First-principles data

F in-diffusion at θ-CuAl₂(001) (Al termination) (F_ads → F_sub for the weakest-bound of 7 adatoms per cell (9.6 atoms nm⁻²), minimum-energy sites, subsurface site taken within the first 2.15 Å, coadsorbates staying on the surface) was studied in RPBE + harmonic transition-state theory on rescaled rev-vdW-DF2 geometries and vibrations (remark: not checked against measurements; the layer reconstructs the surface, and other reconstructions may be lower; a whole plane shifted sideways, so it may depend on the slab's size; the saddle leads to a state with a displaced host atom), where its log10 k (k in s⁻¹) at 200 °C equals -3.3, its log10 k (k in s⁻¹) at 300 °C equals -0.4 and its log10 k (k in s⁻¹) at 400 °C equals 1.5.
inward diffusion of F at the Al-terminated NiAl(100) surface (the most weakly bound atom of an adsorbed layer of 4.5 F atoms/nm² (3 per cell), with the others left on the surface, from its most stable site up to 2.15 Å deep to that 2.15 to 4.3 Å deep) was studied in r²SCAN+rVV10 + harmonic transition-state theory on rescaled rev-vdW-DF2 geometries and vibrations (remark: not checked against measurements; metastable, as a structure with another adatom moved lies lower), where its log10 k (k in s⁻¹) at 200 °C equals 0.3, its log10 k (k in s⁻¹) at 300 °C equals 2.5 and its log10 k (k in s⁻¹) at 400 °C equals 4.0.
Within r²SCAN+rVV10 + harmonic transition-state theory on rescaled rev-vdW-DF2 geometries and vibrations, N out-diffusion at the Si-terminated C49-TiSi₂(021) surface (axes a < c < b, the most weakly bound atom of an adsorbed layer of 9.8 N atoms/nm² (8 per cell), with the others left on the surface, from its most stable site up to 2.37 Å deep to that on the surface) (remark: not checked against measurements; the real surface would probably be partly covered by its own adatoms; the layer reconstructs the surface, and other reconstructions may be lower; a whole plane shifted sideways, so it may depend on the slab's size; a lower route may have been missed; the highest saddle may be that of a move along the surface; rough, as the saddle is mainly a motion of other atoms) is found to have a log10 k (k in s⁻¹) at 200 °C of 5.7, a log10 k (k in s⁻¹) at 300 °C of 7.0 and a log10 k (k in s⁻¹) at 400 °C of 7.9.
outward diffusion of N at the Al-terminated RuAl(100) surface (the most weakly bound atom of an adsorbed layer of 5.6 N atoms/nm² (4 per cell), with the others left on the surface, from its most stable site 2.15 to 4.3 Å deep to that up to 2.15 Å deep) was studied in RPBE + harmonic transition-state theory on rescaled rev-vdW-DF2 geometries and vibrations (remark: not checked against measurements), where its log10 k (k in s⁻¹) at 200 °C equals -4.4, its log10 k (k in s⁻¹) at 300 °C equals -1.4 and its log10 k (k in s⁻¹) at 400 °C equals 0.8.
Within RPBE + harmonic transition-state theory on rescaled rev-vdW-DF2 geometries and vibrations, F penetration into RhAl(110) (Al/Rh termination) (the most weakly bound atom of an adsorbed layer of 10.6 F atoms/nm² (8 per cell), with the others left on the surface, from its most stable site on the surface to that 2.15 to 4.3 Å deep) (remark: not checked against measurements; the layer reconstructs the surface, and other reconstructions may be lower; metastable, as a structure with another adatom moved lies lower) is found to have a log10 k (k in s⁻¹) at 200 °C of -32.9, a log10 k (k in s⁻¹) at 300 °C of -25.1 and a log10 k (k in s⁻¹) at 400 °C of -19.5.
Within RPBE + harmonic transition-state theory on rescaled rev-vdW-DF2 geometries and vibrations, diffusion of subsurface H toward the Si/Ti-terminated Ti₅Si₃(0001) surface (initial state: most stable subsurface site down to 2.15 Å, final state: most stable surface site, 2.1 H atoms nm⁻², tunneling excluded) (remark: not checked against measurements) is found to have a log10 k (k in s⁻¹) at 200 °C of 12.9, a log10 k (k in s⁻¹) at 300 °C of 12.9 and a log10 k (k in s⁻¹) at 400 °C of 12.9.
Within RPBE + harmonic transition-state theory on rescaled rev-vdW-DF2 geometries and vibrations, N diffusion into the Ru(101̄1) surface (nitrogen at 1.5 atoms per nm², moving from its lowest energy minimum at depths up to 2.15 Å to its lowest at depths of 2.15 to 4.3 Å) (remark: the same calculation in rev-vdW-DF2 missed its lab check) is found to have a log10 k (k in s⁻¹) at 200 °C of -5.7, a log10 k (k in s⁻¹) at 300 °C of -2.4 and a log10 k (k in s⁻¹) at 400 °C of -0.1.
The reaction Sn-O + NH3 → Sn-NH2 + H-O of one molecule with one Sn-O bond in a-SnO₂ (single typical site: bond length 2.07 Å, Sn under attack with 5 O neighbors, departing O with 3 Sn neighbors and angles to the bond of 113° and 128°) was studied in transition-state theory on r²SCAN+rVV10 (remark: not checked against measurements; a learned potential made the glass; other bonds change too; the search is unsure in glasses with a metal; includes the molecule's move from another atom, where it may react more easily; the attacked bond doesn't fully break; no tunnelling or back reaction), where its log10 of the first-order rate constant in s⁻¹ at 400 °C for a molecule adjacent to the bond equals 3.9 and its log10 of the first-order rate constant in s⁻¹ at 900 °C for a molecule adjacent to the bond equals 8.0.
Within r²SCAN+rVV10 + harmonic transition-state theory on rescaled rev-vdW-DF2 geometries and vibrations, diffusion of subsurface O toward the Si/Ti-terminated TiSi(210) surface (axes b < c < a, 1.0 O atoms/nm², from its most stable site up to 2.15 Å deep to that on the surface) (remark: not checked against measurements; a host atom moved far off its site) is found to have a log10 k (k in s⁻¹) at 200 °C of 6.2, a log10 k (k in s⁻¹) at 300 °C of 7.3 and a log10 k (k in s⁻¹) at 400 °C of 8.1.
Within rev-vdW-DF2 + harmonic transition-state theory, penetration of atomic nitrogen into the silicon-terminated (101̄2) surface of NbSi₂ (N_ads → N_sub for the weakest-bound of 5 adatoms per cell (4.9 atoms nm⁻²), minimum-energy sites, subsurface site taken within the first 2.15 Å, coadsorbates staying on the surface) (remark: not checked against measurements) is found to have a log10 k (k in s⁻¹) at 200 °C of 1.5, a log10 k (k in s⁻¹) at 300 °C of 3.6 and a log10 k (k in s⁻¹) at 400 °C of 5.0.
Within transition-state theory on r²SCAN+rVV10, the reaction Si-O + H2S → Si-SH + H-O of one molecule with one Si-O bond in amorphous silicon oxycarbide with 9% C and no H (modelled as Si42C10O64) (at one 1.67 Å bond picked as typical, with the attacked Si bonded to 3 O and 1 C, and the leaving O to 2 Si at an angle of 131° to the bond) (remark: not checked against measurements; the glass is a bond-switching model; other bonds change too; may be several orders of magnitude too high; the highest of 2 saddles; rough, as the saddle's unstable mode wasn't resolved; no tunnelling or back reaction) is found to have a log10 of the first-order rate constant in s⁻¹ at 25 °C for a molecule adjacent to the bond of -39.7 and a log10 of the reaction rate per bond in s⁻¹ at 25 °C, in equilibrium with the gas at 1 bar of -39.8.
Within rev-vdW-DF2 + harmonic transition-state theory, outward diffusion of F at the W(100) surface (1.2 F atoms/nm², from its most stable site 2.15 to 4.3 Å deep to that up to 2.15 Å deep) (remark: not checked against measurements) is found to have a log10 k (k in s⁻¹) at 200 °C of 12.2, a log10 k (k in s⁻¹) at 300 °C of 12.4 and a log10 k (k in s⁻¹) at 400 °C of 12.5.
Within transition-state theory on r²SCAN+rVV10, the reaction P=O + HCl → P(Cl)-OH of one molecule with one P=O bond in P-doped silica glass (PSG, atomic P/Si = 1/8, Si₃₂P₄O₇₄ supercell) (one typical 1.45 Å bond, attacked P center with r_P–O = 1.45/1.57/1.57/1.58 Å, O of P=O coordinated by 1 P) (remark: not checked against measurements; the glass is a bond-switching model; may be several orders of magnitude too high; no tunnelling or back reaction) is found to have a log10 of the first-order rate constant in s⁻¹ at 25 °C for a molecule adjacent to the bond of -10.3 and a log10 of the reaction rate per bond in s⁻¹ at 25 °C, in equilibrium with the gas at 1 bar of -14.0.
Within transition-state theory on r²SCAN+rVV10, the reaction Hf-O + HCl → Hf-Cl + H-O of one molecule with one Hf-O bond in amorphous Hf2Si2O5N2 (at one 2.02 Å bond picked for a low transition state, with the attacked Hf bonded to 3 O and 2 N, and the leaving O to 1 Si and 1 Hf at an angle of 104° to the bond) (remark: not checked against measurements; a learned potential made the glass; may be several orders of magnitude too high; the search is unsure in glasses with a metal; the attacked bond doesn't fully break; no tunnelling or back reaction) is found to have a log10 of the first-order rate constant in s⁻¹ at 25 °C for a molecule adjacent to the bond of 12.1 and a log10 of the reaction rate per bond in s⁻¹ at 25 °C, in equilibrium with the gas at 1 bar of 1.5.
Within transition-state theory on r²SCAN+rVV10, the reaction Ta-O + HBr → Ta-Br + H-O of one molecule with one Ta-O bond in amorphous Ta2O5 (at one 2.01 Å bond picked for a low transition state, with the attacked Ta bonded to 5 O, and the leaving O to 3 Ta at angles of 100° and 141° to the bond) (remark: not checked against measurements; a learned potential made the glass; may be several orders of magnitude too high; the search is unsure in glasses with a metal; the attacked bond doesn't fully break; no tunnelling or back reaction) is found to have a log10 of the first-order rate constant in s⁻¹ at 25 °C for a molecule adjacent to the bond of 8.2 and a log10 of the reaction rate per bond in s⁻¹ at 25 °C, in equilibrium with the gas at 1 bar of -5.6.
penetration of atomic fluorine into the silicon-terminated (011) surface of PtSi (b < a < c setting, F coverage 1.3 nm⁻², lowest-energy site ≤ 2.37 Å deep → lowest-energy site 2.37–4.73 Å deep) was studied in rev-vdW-DF2 + harmonic transition-state theory (remark: not checked against measurements), where its log10 k (k in s⁻¹) at 200 °C equals -6.6, its log10 k (k in s⁻¹) at 300 °C equals -3.2 and its log10 k (k in s⁻¹) at 400 °C equals -0.8.
The reaction P=O + HCl → P(Cl)-OH of one molecule with one P=O bond in Si₂₈B₆P₄O₇₅ glass (a borophosphosilicate with Si, B and P in the atomic proportions 14:3:2) (one typical 1.45 Å bond, attacked P center with r_P–O = 1.45/1.56/1.56/1.58 Å, O of P=O coordinated by 1 P) was studied in transition-state theory on r²SCAN+rVV10 (remark: not checked against measurements; the glass is a bond-switching model; may be several orders of magnitude too high; rough, as the saddle's unstable mode wasn't resolved; no tunnelling or back reaction), where its log10 of the first-order rate constant in s⁻¹ at 25 °C for a molecule adjacent to the bond equals -10.0.
Within rev-vdW-DF2 + harmonic transition-state theory, penetration of atomic oxygen into the silicon-terminated (011) surface of IrSi (axis convention b < a < c, the least-bound O of an adlayer with θ(O) = 5.1 nm⁻² (4 per cell), other O atoms remaining on the surface, hop from the preferred adsorption site to the preferred site 0–2.15 Å deep) (remark: not checked against measurements; the layer reconstructs the surface, and other reconstructions may be lower; metastable, as a structure with a displaced host atom lies lower; a whole plane shifted sideways, so it may depend on the slab's size; rough, as the saddle is mainly a motion of other atoms; the saddle leads to a state with another adatom moved) is found to have a log10 k (k in s⁻¹) at 200 °C of -0.7, a log10 k (k in s⁻¹) at 300 °C of 1.7 and a log10 k (k in s⁻¹) at 400 °C of 3.3.
migration of atomic hydrogen out toward the stepped (211) face of rhodium (at 15.5 H nm⁻² (11 in the cell), for the most weakly bound atom with the others left on the surface: lowest-energy site down to 2.15 Å → lowest-energy surface site, tunneling ignored) was studied in BEEF-vdW + harmonic transition-state theory on rescaled rev-vdW-DF2 geometries and vibrations (remark: not checked against measurements), where its log10 k (k in s⁻¹) at 200 °C equals 10.6, its log10 k (k in s⁻¹) at 300 °C equals 11.0 and its log10 k (k in s⁻¹) at 400 °C equals 11.3.
outward hydrogen transport at the (111)-oriented palladium surface (at 15.1 H nm⁻² (9 in the cell), for the most weakly bound atom with the others left on the surface: lowest-energy site down to 2.15 Å → lowest-energy surface site, tunneling ignored) was studied in BEEF-vdW + harmonic transition-state theory on rescaled rev-vdW-DF2 geometries and vibrations (remark: not checked against measurements), where its log10 k (k in s⁻¹) at 200 °C equals 10.5, its log10 k (k in s⁻¹) at 300 °C equals 10.9 and its log10 k (k in s⁻¹) at 400 °C equals 11.1.
The reaction Si-CH3 + H2S → Si-SH + CH4 of one molecule with one Si-CH3 bond in porous OSG (SiCOH) with CH3/Si = 2/3 (Si₂₇C₁₈O₄₅H₅₄ cell) (a single typical 1.84 Å bond between the attacked Si (bound to 3 O, 1 C) and the leaving C (bound to 3 H, 1 Si, angles to the bond 110°, 111°, 111°)) was studied in transition-state theory on r²SCAN+rVV10 (remark: not checked against measurements; the glass is a bond-switching model; may be several orders of magnitude too high; no tunnelling or back reaction), where its log10 of the first-order rate constant in s⁻¹ at 25 °C for a molecule adjacent to the bond equals -31.2 and its log10 of the reaction rate per bond in s⁻¹ at 25 °C, in equilibrium with the gas at 1 bar equals -32.6.
The reaction Y-O + NH3 → Y-NH2 + H-O of one molecule with one Y-O bond in amorphous Y2O3 (at one 2.44 Å bond picked as typical, with the attacked Y bonded to 6 O, and the leaving O to 4 Y at angles of 100°, 106° and 142° to the bond) was studied in transition-state theory on r²SCAN+rVV10 (remark: not checked against measurements; a learned potential made the glass; other bonds change too; the search is unsure in glasses with a metal; includes the molecule's move from another atom, where it may react more easily; the attacked bond doesn't fully break; no tunnelling or back reaction), where its log10 of the first-order rate constant in s⁻¹ at 400 °C for a molecule adjacent to the bond equals 2.7 and its log10 of the first-order rate constant in s⁻¹ at 900 °C for a molecule adjacent to the bond equals 7.2.
C diffusion into the Ti(0001) surface (carbon at 1.9 atoms per nm², moving from its lowest energy minimum at depths up to 2.15 Å to its lowest at depths of 2.15 to 4.3 Å) was studied in r²SCAN+rVV10 + harmonic transition-state theory on rescaled rev-vdW-DF2 geometries and vibrations (remark: the same calculation in rev-vdW-DF2 missed its lab check; magnetic, but relaxed without spin; a whole plane shifted sideways, so it may depend on the slab's size), where its log10 k (k in s⁻¹) at 200 °C equals -2.1, its log10 k (k in s⁻¹) at 300 °C equals 0.6 and its log10 k (k in s⁻¹) at 400 °C equals 2.4.
Within transition-state theory on r²SCAN+rVV10, the reaction Al-N + H2 → Al-H + H-N of one molecule with one Al-N bond in a-Al₃O₃N (at a representative 1.85 Å Al–N bond, with the attacked Al coordinated by 2 O and 2 N, and the leaving N by 4 Al at 85°, 107° and 125° to that bond) (remark: not checked against measurements; a learned potential made the glass; other bonds change too; the search is unsure in glasses with a metal; includes the molecule's move from another atom, where it may react more easily; the attacked bond doesn't fully break; no tunnelling or back reaction) is found to have a log10 of the first-order rate constant in s⁻¹ at 400 °C for a molecule adjacent to the bond of 5.3 and a log10 of the first-order rate constant in s⁻¹ at 900 °C for a molecule adjacent to the bond of 8.6.